Calculated properties

C10H14O4Pt (P-1) by mBJ (remark: doubtful) → electron effective mass 5.20 m_e
lanthanum cobalt germanide LaCoGe3 (I4mm, no. 107), +2% (001) biaxial strain by PBEsol → density of states within about 0.2 eV of the Fermi level 0.414 states/eV per atom, energy relative to the unstrained cell 8.914 meV/atom, mean in-plane stress, positive in tension 3.838 GPa
V-Zn-Hg-Ga compound VZnHgGa (I4/mmm, no. 139) by vdW-DF3-opt1 → density of states within about 0.4 eV of the Fermi level 0.613 states/eV per atom
C3H7NO2Se (P212121, no. 19), same cell size and shape as C3H7NO2S by HSE12s → theoretical smallest direct gap 5.632 eV